Calculated properties

Task: estimate the TASK result for interstitial H near the interface of amorphous La2O3 on amorphous HfO2 (5.3 Å into the amorphous La2O3 from interface 2, bonded to 1 La + 1 O at charge +1, bonded to 3 La at charge -1) (remark: one site in one model; includes a wider rearrangement of the stack; the same calculation in HSE06 missed its lab check).
Answer: transition level above valence band of amorphous La2O3 (+1/-1) 2.50 eV

Q: What does TASK give for an O vacancy with added H near the interface of amorphous La2O3 on amorphous SiO2 (0.5 Å into the amorphous La2O3 from interface 1) (remark: one site in one model; a metastable level in HSE06; includes a wider rearrangement of the stack; the same calculation in HSE06 missed its lab check)?
A: The transition level above valence band of amorphous La2O3 (0/-1) is 2.75 eV.